Computed values

Within PBEsol, a (010)-oriented ordered K0.5Na0.5C surface [No. 62] (10.9 Å slab) is found to have an ionization energy of 4.62 eV.
a (100)-oriented Y3Cu2 surface [No. 65] (6.6 Å slab) was studied in MS0, where its work function equals 3.06 eV.
Within MACE-MPA-0 (machine-learned potential), Mg2Zn3CdSe4Te2 [No. 8] is found to have a transverse speed of sound in a polycrystal of 1.974 km/s and an elastic Debye temperature of 217.0 K.
Ag5Al [No. 123] was studied in AM05, where its density of states within about 0.4 eV of the Fermi level equals 0.278 states/eV per atom.
Within r2SCAN, a neutral O vacancy (site 1 of 2) in Ba2LaFe3O9 [P-3m1] (45-atom cell) is found to have a mean outward shift of the defect site's first shell of neighbours of 0.095 Å and a largest shift of a host atom of 0.225 Å.
CsZnInCl6 [No. 149] was studied in PBEsol, where its lowest optical phonon at the zone centre (negative if imaginary) equals 44.26 cm⁻¹.
Within r2SCAN+D3(BJ)-ATM, H substituting for O (2-fold site) in Rb3NaW2O8 [P-3m1] (1 in 16) is found to have a computed widest gap near the Fermi level of 3.256 eV and a computed gap between filled and empty levels of 1.361 eV.
A Nb_Mn center in G-phase MnAl12 (substitution level 1/4) was studied in r2SCAN, where its substitution energy equals -0.13 eV.
Within WC, an In_Ga⁰ center in La3In3Ga [No. 2] (28-atom host supercell, chemical potentials taken from the elemental phases) (remark: doubtful: it includes the strain energy of another functional's geometry) is found to have a defect formation energy of 0.14 eV.
Within r2SCAN, Co5Cu3Al2 [No. 6] is found to have a density of states within about 0.4 eV of the Fermi level of 0.596 states/eV per atom, a spin polarisation near the Fermi level of -48.29 % and a largest spin moment on one atom of 2.008 μB.
A Cr_Ge center in Ni2Ge [No. 194] (8.33% Cr substitution) was studied in MS-PBEl, where its density of states within about 0.4 eV of the Fermi level equals 0.609 states/eV per atom, its spin polarisation near the Fermi level equals 5.31 %, its net spin moment of the cell equals 3.688 μB and its largest spin moment on one atom equals 2.984 μB.
Within HSE06, a P_N center (site 1 of 2) in Sc2Hf3NbN6 [No. 12] (substitution level 1/18) is found to have a substitution energy of 3.42 eV.
A Vac_V⁰ center (site 1 of 5) in V11Ir [No. 12] (in the vanadium-rich limit, using a cell of 24 atoms) was studied in HSE06 (remark: doubtful: it includes the strain energy of another functional's geometry), where its defect formation energy equals 2.87 eV.
A slab model of the (110) surface of La2Sc (ca. 10 Å thick, outermost lanthanum exchanged for yttrium) was studied in PBEsol, where its work function equals 2.89 eV.
A Cl_Se center (site 2 of 3) in ordered Hf0.5Zr0.5S0.5Se1.5 [No. 10] (substitution level 1/12) was studied in LDA (remark: doubtful), where its net spin moment of the cell equals 0.001 μB and its largest spin moment on one atom equals 0.000 μB.
In3Al2B3P8 [No. 16] was studied in r2SCAN, where its hole mass (harmonic mean over directions) equals 0.261 m_e.